## Ge2Si (space group P3m1, no. 156), Ga-on-Si substitution (site 3 of 4), 1/12 substitution
PET-OMAD-S (machine-learned potential) results
substitution energy: 0.01 eV

## monoclinic GaTe (space group C2/m), sheet, 1 layer
PBE+D3(BJ) results
cleavage energy: 0.34 J/m2

## ordered Ge0.2Si0.8 (space group Cm, no. 8), In-on-Ge substitution (site 2 of 2), 1/6 substitution
GGA-PBE results
lattice constant a: 13.05 Å
lattice constant b: 3.915 Å
lattice constant c: 9.618 Å
mean distance from the doped site to its 4 nearest neighbours: 2.559 Å
change in volume per atom: 1.468 %

## TiSi2, (001)-oriented film, ~9 Å thick, outermost Ti replaced by Hf
LDA results
density of states within about 0.2 eV of the Fermi level: 0.594 states/eV per atom

## In2GaSb2As (space group Imm2, no. 44), (100) slab, 8.8 Å thick
LDA results
ionization energy: 4.69 eV

## ordered GaSe0.5S0.5 (space group P-3m1, no. 164), free-standing 2D crystal, 2 ML
PET-OMAD-S+D3(BJ) (machine-learned potential) results
cleavage energy: 0.43 J/m2

## Cs2SiF6 (space group Fm-3m, no. 225), neutral interstitial Cu, 36-atom supercell
PBE+D3(BJ) results
net spin moment of the cell: 1 μB
largest spin moment on one atom: 0.323 μB

## MoPtS3Se (space group Pm)
optB88-vdW results
remark: doubtful: it includes the strain energy of another functional's geometry
formation energy: -0.54 eV/atom